Computed values

r2SCAN+rVV10 run on rs-AlN with 8.33 cation% Li and 8.33 cation% P, zero external stress, random alloy modelled by one Al40Li4P4N48 SQS (remark: this method missed its lab check) finished: relative energy with respect to the wurtzite phase = 221.9 meV per formula unit
DFT-r2SCAN run on Sr/Hf co-doped zinc-blende GaN (8.33% Sr and 8.33% Hf, as fractions of cation sites), zero external stress, random alloy modelled by one Ga40Sr4Hf4N48 SQS (remark: not checked against measurements) finished: relative energy with respect to the wurtzite phase = 29.3 meV per formula unit
DFT (LDA) run on rs-AlN doped with 12.5 cat.% Mg and compensated by V_N on 4.17% of the N sites, zero external stress, random alloy modelled by one Al42Mg6N46 SQS (remark: the same calculation in r2SCAN+rVV10 missed its lab check) finished: relative energy with respect to the wurtzite phase = 106.4 meV per formula unit
DFT (LDA) run on zinc blende Al0.75Sc0.25N with P on 2.08% of the anion sites, stress-free, one quasi-random Al36Sc12PN47 cell (remark: not checked against measurements) finished: relative energy with respect to the wurtzite phase = 97.4 meV per formula unit
HSE06 on r2SCAN+rVV10 geometries run on Be/Zr co-doped zinc-blende AlN (4.17% Be and 4.17% Zr, as fractions of cation sites), zero external stress, random alloy modelled by one Al44Be2Zr2N48 SQS (remark: not checked against measurements) finished: relative energy with respect to the wurtzite phase = 67.3 meV per formula unit
HSE06 on r2SCAN+rVV10 geometries run on Mg/Si co-doped zinc-blende Al0.67Sc0.33N (2.08% Mg and 2.08% Si, as fractions of cation sites), zero external stress, random alloy modelled by one Al30Sc16SiMgN48 SQS (remark: not checked against measurements) finished: relative energy with respect to the wurtzite phase = 106.9 meV per formula unit
DFT-r2SCAN run on GaN:Be,Zr (8.33 and 8.33 cat%, respectively), layered hexagonal structure with the layers fixed flat, zero external stress, random alloy modelled by one Ga40Be4Zr4N48 SQS (remark: not checked against measurements) finished: relative energy with respect to the wurtzite phase = 367.3 meV per formula unit
r2SCAN+rVV10 run on vacancy-compensated Ge-doped ZnO in the layered hexagonal phase, kept flat, with 4.17% Ge and 4.17% vacancies per cation site, zero external stress, random alloy modelled by one Zn44Ge2O48 SQS (remark: not checked against measurements) finished: relative energy with respect to the wurtzite phase = 79.3 meV per formula unit
r2SCAN+rVV10 run on rs-AlN with 8.33 cation% Sr and 8.33 cation% Ti, zero external stress, random alloy modelled by one Al40Sr4Ti4N48 SQS (remark: this method missed its lab check) finished: relative energy with respect to the wurtzite phase = 378.8 meV per formula unit
r2SCAN+rVV10 run on Al0.75Sc0.25N:Ca,Hf (4.17 and 4.17 cat%, respectively), layered hexagonal structure with the layers fixed flat, zero external stress, random alloy modelled by one Al32Sc12Hf2Ca2N48 SQS (remark: not checked against measurements) finished: relative energy with respect to the wurtzite phase = 95.9 meV per formula unit
r2SCAN+rVV10 run on AlN:Ga,Y (12.5 and 12.5 cat%, respectively), layered hexagonal structure with the layers fixed flat, zero external stress, random alloy modelled by one Al36Ga6Y6N48 SQS (remark: not checked against measurements) finished: relative energy with respect to the wurtzite phase = 243.7 meV per formula unit
HSE06 on r2SCAN+rVV10 geometries run on (Hf, C)-codoped zb-Al0.67Sc0.33N (Hf on 4.17% of cation sites, C on 4.17% of anion sites), zero external stress, random alloy modelled by one Al30Sc16Hf2C2N46 SQS (remark: not checked against measurements) finished: relative energy with respect to the wurtzite phase = 130.9 meV per formula unit